gaseous SOCl, name: chlorooxosulfur / CCSD(T)//ωB97X-D3(BJ) (remark: not checked against measurements) / vertical ionisation energy (VIE): 9.60 eV / AIE: 9.46 eV / vertical electron affinity (VEA): 1.49 eV